HfNb2O6 [P4_2/mnm, #136] | PET-OMat-S (machine-learned potential) | lowest zone-centre optic mode frequency (negative when imaginary) -39.47 1/cm
γ-TiAl [P4/mmm], -1.2% biaxial strain in the (100) plane | MEAM (force field) | lowest zone-centre optic mode frequency (negative when imaginary) 241.4 1/cm
AsIn3P2 [Cc, #9] | GFN1-xTB (tight binding) | lowest zone-centre optic mode frequency (negative when imaginary) 34.14 1/cm
NaSbF6 (sodium hexafluoroantimonate) [Fm-3m, #225] | GGA-PBEsol | lowest zone-centre optic mode frequency (negative when imaginary) -26.38 1/cm | ε∞ (isotropic average) 1.744 | direction-averaged n(0) 1.321 | optical anisotropy Δn (ne − no) 0.000
tetragonal lithium indium oxide, (001) in-plane biaxial strain of -1.2% | PBE+D3 | lowest zone-centre optic mode frequency (negative when imaginary) 76.05 1/cm
hexagonal rubidium antimonide | GGA-PBEsol | lowest zone-centre optic mode frequency (negative when imaginary) 30.16 1/cm
GeSe, sheet, +0.75% uniaxial strain along a shortest lattice vector | GGA-PBE | lowest zone-centre optic mode frequency (negative when imaginary) 72.65 1/cm
ordered Sc0.6In0.4N [I4/mmm, #139], (001) in-plane biaxial strain of -2% | PET-OMat-S (machine-learned potential) | lowest zone-centre optic mode frequency (negative when imaginary) 101.6 1/cm